First-principles data

At the HSE06 on r2SCAN geometries level, an O atom (bonded to 1 In, 1 Ga and 1 Zn; 3.29 Å from the defect) at an O vacancy holding two H (charge +2; as one H on metal and a hydroxyl; the missing O was bonded to 1 In, 1 Ga and 1 Zn; nearest metals In at 2.0 Å, Ga at 2.0 Å, Zn at 2.5 Å, Zn at 2.9 Å and Ga at 2.9 Å) in non-crystalline InGaZnO₄ formed by cooling at 3 kelvin per picosecond (remark: such values missed their lab check; a learned potential made the glass; the sign means little, as η is near 1) shows a quadrupole coupling C_Q of ¹⁷O of -3.59 MHz.
According to transition-state theory on ωB97M-V//r2SCAN+rVV10, the reaction Ge-O-H* + HfCl4 → Ge-O-HfCl3* + HCl (next cycle's ligand exchange; following O-H* + GeCl4 → O-GeCl3* + HCl and then O-GeCl3* + H2O → O-GeCl2(OH)* + HCl and then O-GeCl2(OH)* + H2O → O-GeCl(OH)2* + HCl and then O-GeCl(OH)2* + H2O → O-Ge(OH)3* + HCl; the grafted Ge is bonded to one O of the surface) on hydroxylated α-cristobalite SiO₂(101) with 4.9 single silanols per nm² (A = 1.63 nm² per surface cell) (remark: r2SCAN+rVV10 missed its lab check on barriers; the products lie above the transition state) has a log10 of the rate constant of crossing the barrier in s⁻¹ (from the adsorbed state, 100 °C) of 1.3, a log10 of the rate constant of crossing the barrier in s⁻¹ (from the adsorbed state, 200 °C) of 3.8, a log10 of the rate constant of crossing the barrier in s⁻¹ (from the adsorbed state, 300 °C) of 5.4 and a log10 of the rate constant of crossing the barrier in s⁻¹ (from the adsorbed state, 400 °C) of 6.6.
At the LAK ΔSCF on r2SCAN geometries level, an O atom (neighbours Ga at 1.86 Å (which has 4 O), Ga at 1.88 Å (4 O), In at 2.43 Å (6 O)) in amorphous ternary oxide containing indium and gallium in a mole ratio of 3 to 1 (pristine structure from quench run 2) (remark: not checked against measurements; a learned potential made the glass) shows a core-level O 1s binding-energy shift (relative to its element's mean in the defect-free film) of 0.30 eV.
At the rev-vdW-DF2 on r2SCAN+rVV10 geometries level, Pt single atom + V_S(top) + V_S(bottom), nearest pair, in free-standing 1T-PtS₂ monolayer (remark: the same calculation in r2SCAN+rVV10 missed its lab check; the empty opening is metastable) shows a binding energy (at its deepest site, against the free atom, positive if bound) of 5.55 eV, an energy relative to the free atom (at the transition state for passing through) of -3.36 eV, an energy relative to an adatom on the pristine sheet (at its deepest site) of -2.06 eV and an energy relative to an adatom on the pristine sheet (at the transition state for passing through) of 0.13 eV.
At the RPBE//r2SCAN+rVV10 level, the reaction EtSH → SH* + C2H5* (EtSH = ethanethiol) on bare Cu(111) surface (A = 0.88 nm² per cell) (remark: r2SCAN+rVV10 missed its lab check on barriers) shows an activation barrier (from the adsorbed state) of 1.06 eV and a transition-state energy (relative to the separated reactants) of 1.14 eV.
At the r2SCAN level, the C54 TiSi2(001) / fcc Rh(111) junction (listed from the bottom up, matched at 1:3 surface cells, strained by up to 1.3%, close-packed rows parallel, with a the shortest axis and c the longest) (remark: an idealized interface) shows an interlayer spacing (between the lower TiSi2 and the upper Rh) of 2.00 Å, a shortest Si-Rh distance (between the lower TiSi2 and the upper Rh) of 2.33 Å and a shortest Ti-Rh distance (between the lower TiSi2 and the upper Rh) of 2.52 Å.
According to HISS, a Ga dangling bond back-bonded to three N atoms near the interface of Si₃N₄ on the polar faces of Al₀.₂₅Ga₀.₇₅N (0.6 Å into the Al0.25Ga0.75N from interface 1, the metal face, (0001), of Al0.25Ga0.75N against Si3N4, Fermi level at the VBM of Al0.25Ga0.75N, against H2 molecules) (remark: one site in one model; not checked against measurements) has a formation energy from the H-passivated site (charge +1) of -2.06 eV and a formation energy from the H-passivated site (charge 0) of 1.31 eV.
According to optB88-vdW on rev-vdW-DF2 geometries, an ordered monolayer of the phosphonic acid C10H6F17O3P (R-PO(OH)2 → RPO3* + H2, R = 1H,1H,2H,2H-perfluorodecyl) on pristine W(110) (Γ = 2.83 molecules nm⁻², 1/cell) (remark: not checked against measurements; noisy by about 0.05 eV) has a work function of the uncoated surface of 5.08 eV.
According to HISS, Pt_{Si} in c-elemental silicon (spin magnetic moments of 0 and 1 μB in charge states 0 and -1, respectively) (remark: the spin is unsure; the carrier changes its orbital on the way; such barriers missed their lab check, and real ones can be far lower) has a Marcus capture barrier (electron capture at charge 0) of 0.09 eV.
According to PBEsol ΔSCF on r2SCAN+rVV10 geometries, a C atom (bonded to 2 O and C) of intact adsorbed tBuCOOH on amorphous HfO₂ surface with OH at an areal density of 6.7 nm⁻² (θ = 0.84 nm⁻²) (remark: its lab check passed, but had no case like this; one small patch, and a learned potential made the glass; at best metastable, as a reacted form is lower; less sure, as electrons probably drifted into a level that the hole pulls down) has a core-level C 1s binding energy (from the vacuum level of the adsorbate-free surface, calibrated to one measured line) of 293.34 eV.
According to r2SCAN+rVV10, WOF4 adsorbed on hydroxylated α-Al2O3(0001), with 15.3 bridging OH per nm² (coverage 0.73 per nm², intact) has a deformation energy of the surface of 0.65 eV, a deformation energy of the adsorbate of 0.48 eV, an interaction energy of the deformed adsorbate and surface of -2.56 eV, a nonlocal dispersion term of the adsorption energy of -0.35 eV, a zero-point energy change on adsorption of 0.02 eV and a highest harmonic wavenumber of the adsorbate of 1049 cm-1.
At the RPBE on rescaled r2SCAN geometries level, a free-standing 0.62 nm thick (001) film of Ru₂Si (Pnma) (10 atomic layers, Si termination top and bottom, bulk-truncated d12(Si–Ru) = 0.24 Å) (remark: this method missed its lab check on elements' work functions) shows a work function of 4.36 eV.
At the DD-r2SCAN + one-dimensional multiphonon theory with HSE06 coupling level, Rh on Zr's site in monoclinic ZrO2 (P21/c) (net spin 1 μB at charge -2 and 0 μB at charge -3) (remark: one charge is never the lowest (negative U); such values missed their lab check badly, and real capture can be far faster) shows a direct multiphonon capture cross-section at 300 K (electron capture at charge -2) of 1.7e-21 cm².
According to transition-state theory on r2SCAN+rVV10, the reaction Ru(chd)(CO)3 → Ru(chd)(CO)2* + CO* (Ru(chd)(CO)3 = tricarbonyl(1,3-cyclohexadiene)ruthenium) at a full inhibitor layer of (dimethylamino)trimethylsilane (bound by SiMe3(NMe2) → SiC5H14N* + ½ H2; 1.9 per nm²), less one molecule per cell, on bare Ru(0001) surface (1.57 nm² supercell, gas pressure 10 Pa) (remark: not checked against measurements; the inhibitors move aside, over an unknown barrier; with estimated vibrations) has a log10 of the prefactor of the reaction from the adsorbed state in s⁻¹ (250 °C) of 13.1 and a log10 of the rate constant of the reaction from the adsorbed state in s⁻¹ (250 °C) of 11.9.
At the LAK + Landauer transport level, Mg substituting for Ni at the Σ3 (112)[1-10] symmetric tilt grain boundary in CsCl-type NiAl (2.49 solute atoms per nm²) (remark: the same calculation in r2SCAN missed its lab check on pure metals' clean boundaries; may not be converged) shows a specific resistance added to the clean boundary's of 0.071 fΩ m², a specific resistance of 0.377 fΩ m², a mean electron reflection probability of 28.3 % and a Landauer conductance per area of 0.7496 ×10¹⁵ S/m².
At the HSE06 level, wurtzite-type GaN with magnesium substituted on 25% and titanium on 25% of the cation sites (stress-free, Ga₂₄Mg₁₂Ti₁₂N₄₈ SQS supercell, one configuration) (remark: not checked against measurements) shows an electromechanical coupling kt² of 5.6 %.
At the r2SCAN on HSE06 geometries level, Si_{N} in β-trisilicon tetranitride (P6₃/m) (defect charge +2, S = 1/2, N position (3 × Si, d_avg = 1.73 Å), ~C1 point symmetry) shows a net spin on all the N atoms of 0.45 electrons and a net spin on all the Si atoms of 0.55 electrons.
At the PBEsol ΔSCF on r2SCAN geometries level, a Ti atom (bonded to 4 N at 2.08 to 2.12 Å; 2.1 Å from the defect's centre; 2.1 Å into the electrode from the electrode's outer plane) at an N vacancy (4.2 Å into the electrode from the electrode's outer plane) in a stack of TiN(001)/a-SiO₂/TiN(001) stack with 1.7 extra O atoms per nm² (remark: atoms' shifts narrowly missed their lab check; one small model of the interface) shows a core-level Ti 2p binding-energy shift (relative to the same atom without the defect) of -0.43 eV, an initial-state part of the Ti 2p shift (relative to the same atom without the defect) of -0.40 eV and a final-state (screening) part of the Ti 2p shift (relative to the same atom without the defect) of -0.03 eV.
According to LAK ΔSCF on r2SCAN geometries, a W atom (bonded to 2 O at 2.10 to 2.14 Å and 6 W at 2.66 to 3.29 Å; in the electrode's outer plane) in a stack of monoclinic HfO2(010) between W(110) electrodes (remark: atoms' shifts narrowly missed their lab check; one small model of the interface) has a core-level W 4f7/2 binding energy (from the Fermi level, calibrated to one measured line) of 31.65 eV and a core-level W 4f binding-energy shift (relative to the mean line inside the electrode) of 0.58 eV.
According to a mean-field microkinetic model on RPBE//rev-vdW-DF2 (worse than guessing on published processes), thermal ALD of Mo on Mo(110) from MoOCl3, then Zn(C2H5)2 (doses: 10 Pa for 2 s then 100 Pa for 10 s, with 5 s purges) (remark: this model missed its lab check; no growth of Mo, with solid C favoured; that may be false, as this functional puts deposition too far uphill) has a net Mo growth per cycle (300 °C) of 0.00 atoms/nm² and a net Mo growth per cycle (400 °C) of -0.024 atoms/nm².
At the PBE0-D3(BJ) level, the gas-phase reaction AlH2Cl → AlHCl + H (remark: not checked against measurements) shows a bond dissociation enthalpy at 298 K of 330.2 kJ/mol and a reaction entropy at 298 K and 1 bar of 120 J/(mol K).
At the DLPNO-CCSD(T)/CBS//B3LYP-D4 plus ωB97M-V/SMD solvation with no outer waters level, the reaction [Cu(H₂O)₄]⁺ + C₃H₃N₂⁻ ⇌ [Cu(C₃H₄N₂)(OH)] + 3 H₂O in aqueous solution (ligand, in any protonation state: imidazole) (remark: the same calculation in ωB97M-V/SMD missed its lab check; the method's mean absolute error on like measurements is 9.5 log units) shows a log10 of the binding constant at 25 °C of 23.1.
At the LDA level, P42/nmc-phase ZrO₂ whose cation sites are 6.25% Al and whose O sites are 1.56% vacant, the vacancies compensating the dopant (in-plane lattice fixed to the polar phase's (111) plane at +1% biaxial strain, most stable orientation of this phase, one Zr₃₀Al₂O₆₃ special quasirandom structure) (remark: not checked against measurements) shows a shortest edge of the pseudocubic cell of 5.030 Å, a middle edge of the pseudocubic cell of 5.039 Å and a longest edge of the pseudocubic cell of 5.137 Å.
At the optB88-vdW//rev-vdW-DF2 level, the reaction cyclo[C(CH2)CHCHCHCH]* + O* → cyclo[C(CH2)CCHCHCH]* + OH* on Pt(111) (remark: not checked against measurements) shows a reaction energy (each species adsorbed separately) of 0.91 eV.